Computed values

Compound & Space group & Functional & Energy of formation [eV/atom] \\
\hline
Sn3Bi6SbAs2 & C2/m & PBEsol & 0.06 \\